Task: estimate the r²SCAN result for Sr17Cu18CdP18(10-11) surface (P-3m1, No. 164).
Answer: specific surface energy 0.97 J/m^2

Q: What does r²SCAN give for the (0001) surface of 1T-ZrTe2 (P-3m1)?
A: The specific surface energy is 0.05 J/m^2.

Q: What does r²SCAN give for CsCl-type LaAg(110) surface (Pm-3m, No. 221)?
A: The specific surface energy is 0.81 J/m^2.

Task: estimate the r²SCAN result for Nb3B4(112) surface (Immm, No. 71).
Answer: specific surface energy 2.77 J/m^2

Task: estimate the r²SCAN result for monoclinic gadolinia(40-1) surface.
Answer: specific surface energy 1.09 J/m^2

Q: What does r²SCAN give for Mn2FeCo(100) surface (F-43m, No. 216)?
A: The specific surface energy is 2.02 J/m^2.

Q: What does r²SCAN give for the (20-21) surface of LaPt3Al2 (P6/mmm)?
A: The specific surface energy is 1.42 J/m^2.

Task: estimate the r²SCAN result for NaYI4(110) surface (P2/c, No. 13).
Answer: specific surface energy 0.14 J/m^2

Task: estimate the r²SCAN result for Ti4Co4Ge7(310) surface (I4/mmm, No. 139) (non-spin-polarized).
Answer: specific surface energy 1.74 J/m^2

Task: estimate the r2SCAN+rVV10 result for the (001) surface of HfSe2Br2 (C2/m).
Answer: specific surface energy 0.13 J/m^2

Q: What does r²SCAN give for HfNbB3(131) surface (Cmcm, No. 63)?
A: The specific surface energy is 3.05 J/m^2.

Task: estimate the r²SCAN result for Mn5Al(111) surface (P2/m, No. 10).
Answer: specific surface energy 1.72 J/m^2

Task: estimate the r2SCAN+rVV10 result for the (100) surface of MgZrN2 (I41/amd).
Answer: specific surface energy 1.52 J/m^2

Q: What does r²SCAN give for Au2TiAl(110) surface (Fm-3m, No. 225)?
A: The specific surface energy is 1.37 J/m^2.

Task: estimate the r²SCAN result for tetragonal sodium tantalum oxide(101) surface (P4/mbm, No. 127).
Answer: specific surface energy 1.16 J/m^2

Task: estimate the r²SCAN result for a (100)-oriented surface of Sr3Al2O6 (tristrontium aluminate) (C2/c, No. 15).
Answer: specific surface energy 0.84 J/m^2